Calculated properties

Formula & System & Theory & Remark & Result \\
\hline
amorphous In-Ga-Zn oxide (In:Ga:Zn = 1:1:2) & O atom (neighbours Ga at 1.88 Å (which has 3 O), Ga at 1.88 Å (4 O), In at 2.17 Å (4 O); 5.83 Å from the defect) at an O vacancy (charge +1; the missing O was bonded to 2 Ga and 1 Zn; nearest metals Ga at 1.9 Å, Zn at 2.3 Å, Ga at 2.4 Å, Zn at 3.1 Å and Ga at 3.5 Å) & r2SCAN meta-GGA & not checked against measurements; a learned potential made the glass; this form is never the stable one in HSE06 & ¹⁷O a$_{iso}$ -105 MHz; principal value of A(¹⁷O) with the smallest magnitude -95.0 MHz; principal value of A(¹⁷O) with the second-largest magnitude -96.0 MHz; principal value of A(¹⁷O) with the largest magnitude -124 MHz \\
AlAs (space group F-43m) doped with 6.8×10²⁰ cm⁻³ Cd occupying 3.12% of the Al sublattice & neutral dopants on a regular lattice, r2SCAN cell of the dopant-free crystal, SOC off & LAK on r2SCAN geometries & not checked against measurements & shift of the valence band maximum on doping, referenced to the host atomic cores 0.163 eV; spectral weight retained by the valence band edge 79 %; Cd-projected weight of the valence-band edge 6.1 %; shift of the conduction band minimum on doping, referenced to the host atomic cores 0.052 eV; CBM spectral weight 98 %; proportion of the CBM wavefunction residing on Cd 1.3 % \\
vitreous La$_2$O$_3$ & reaction La-O + HBr → La-Br + H-O of one molecule with one La-O bond, single representative site, r(La–O) = 2.48 Å, 7 O on the attacked La, 4 La on the leaving O, angles to the bond 93°/98°/103° & r2SCAN+rVV10 & this method missed its lab check on reaction energies; a learned potential made the glass; other bonds change too; the search is unsure in glasses with a metal; the molecule falls apart with no barrier; the attacked bond doesn't fully break; includes a lasting rearrangement of the glass & change in Gibbs free energy on reaction at 1 bar per gaseous species and 25 °C -0.50 eV; change in Gibbs free energy on reaction at 1 bar per gaseous species and 400 °C 0.09 eV; change in Gibbs free energy on reaction at 1 bar per gaseous species and 900 °C 0.86 eV \\
clean monoclinic ZrO$_2$($\bar{1}$11) & ordered monolayer of the alcohol C8H18O (R-OH → RO* + H*, R = octyl, H* on a surface anion), surface density 4.51 molecules per nm², 2 in each cell & optB88-vdW on rev-vdW-DF2 geometries & not checked against measurements; protons moved, so the layer isn't quite the equation's product & energy change per molecule on reaction of the gas with the uncoated surface (negative if energy is released) -2.14 eV \\
vapor-phase conversion of WH(O)Cl$_3$ and BH$_3$ into WH$_2$(O)Cl$_2$ and BH$_2$Cl by exchange of ligands & - & ωB97X-D3(BJ) & - & r(W–H) for the bond formed in the first product 1.68 angstrom; W–H Mayer bond order in the first product (new bond) 0.92; q_W (Hirshfeld, product 1) 0.60 e \\
layered perovskite Sr$_5$Ti$_4$O$_{13}$ (Ruddlesden-Popper type) with Ba occupying 4 of the Sr sites in every 2 formula units & lowest arrangement found, stress-free, space group Fmm2, the ideal Ruddlesden-Popper cell's axes a ≤ b & DFT-LDA & not checked against measurements; functionals disagree on how polar it is; the cell is polar, so this may be a frozen ferroelectric's response; includes local shifts around the defects & ionic contribution to the polarization based on formal charges 2.9 μC/cm² \\
baddeleyite-type HfO$_2$ & $\mathrm{N_{O}}$-$\mathrm{Cu_{i}}$ pair, charge -1, spin 1/2, on the O site with 4 Hf at a mean 2.20 Å, about C1 symmetry, nucleus: Cu with 3 O at 1.97 to 2.24 Å, 1 N at 2.11 Å and 6 Hf at 2.63 to 2.82 Å, part of the defect and with the most spin & PBEsol on HSE06 geometries & not checked against measurements; this charge is never the stable one & ⁶³Cu quadrupole coupling constant C$_Q$ -8.91 MHz \\
gas-phase reaction Ru(C2H5)Cp(CO)2 + SiH(OSiH3)3 → RuH(C2H5)(CO)2 + Si(OSiH3)3(cyclo[CHCHCHCHCH]) & second reactant: a molecular model of a hydride; surface modeled: silica & transition-state theory with Eckart tunneling on PW6B95-D3(BJ)//ωB97X-D3(BJ) & not checked against measurements & log10 k$_{HPL}$ at 100 °C (k in cm³/molecule/s) -42.4; log10 k$_{HPL}$ at 200 °C (k in cm³/molecule/s) -37.0; log10 k$_{HPL}$ at 300 °C (k in cm³/molecule/s) -33.5; log10 k$_{HPL}$ at 400 °C (k in cm³/molecule/s) -30.9 \\
rutile SnO$_2$ & $\mathrm{Cr_{Sn}}$ defect, charge +2, spin 1, about C2v symmetry, nucleus: Cr with 6 O at 1.67 to 2.26 Å, part of the defect and with the most spin & r2SCAN on HSE06 geometries & - & Voronoi spin population of the atom 1.140 electrons \\
Mg and Mo co-doped wurtzite GaN (25% and 8.33% of cation sites, respectively) & zero stress, single Ga$_{32}$Mg$_{12}$Mo$_4$N$_{48}$ SQS, lowest-energy unconstrained switching path found, 48 f.u. reversed & HSE06 on r2SCAN+rVV10 geometries & - & theoretical E$_g$ (at the transition state) 1.28 eV \\
reaction Ti(CH3)2Cp2* + H* → Ti(CH3)2(Cp)* + CpH* on Si-terminated C54-TiSi2(111) precovered with 13.2 H per nm² & in-plane cell area 1.82 nm² & rev-vdW-DF2 & this method missed its lab check on clean surfaces' barriers; the layer has a lower arrangement that the search missed; the surface itself rearranges; the layer rearranges into a lower form than its reference; the search may have missed a lower arrangement of the layer; may include a further rebuilding of the surface; only an estimate, as no saddle converged; the clean surface's cell may differ in width; the clean surface's value is doubtful & coverage-induced shift of the transition-state energy from its clean-surface value, both relative to the gas phase -0.33 eV \\
GaAs (space group F-43m) doped with 6.9×10²⁰ cm⁻³ Sn occupying 3.12% of the As sublattice & neutral dopants on a regular lattice, r2SCAN cell of the dopant-free crystal, SOC off & LAK on r2SCAN geometries & the same calculation in HSE06 missed its lab check & theoretical change in the gap between the host-like VBM and CBM on doping -0.197 eV \\